TASK predicts that O-vacancy defect near the interface between HfSiO4 and Si(001) (HfSiO4/Si(001) interface 1 (upper Si face), 7.1 Å into the a-HfSiO4, site coordinated by 2 Hf and 1 Si) (remark: one site in one model; one charge is only metastable; the same calculation in HSE06 missed its lab check) has a defect level (+1/0) above EV of silicon of -0.04 eV.

r2SCAN gives an O vacancy near the interface of SiO2 on Si(001) (model 3) (5.6 Å into the amorphous SiO2 from interface 1, at a site bonded to 2 Si) (remark: one site in one model; one charge is only metastable; includes a wider rearrangement of the stack; not converged with the cell's size; the same calculation in HSE06 missed its lab check) a defect level (+2/+1) above EV of silicon of 0.90 eV and a defect level (+2/0) above EV of silicon of -0.53 eV.

HISS gives a Si dangling bond (backed by three Si, a centre of the Pb family) with N in place of the Si near the interface of Si(001)/Si2N2O system (0.9 Å from interface 1 on the Si side) (remark: one site in one model; one charge is only metastable; the same calculation in HSE06 missed its lab check) a defect level (-1/-2) above EV of silicon of 1.53 eV.

HISS predicts that interstitial Si near the interface of Si4O5N2 on Si(001) (on the amorphous Si4O5N2 side of interface 1 at 0.3 Å, 1 N + 3 Si neighbours in the +2 state and 1 O + 2 Si in the -2 state) (remark: one site in one model; one charge is only metastable; includes a wider rearrangement of the stack; the defect moves or rebonds away from this site; not converged with the cell's size; the same calculation in HSE06 missed its lab check) has a defect level (+2/0) above EV of silicon of -0.34 eV and a defect level (+1/0) above EV of silicon of -1.07 eV.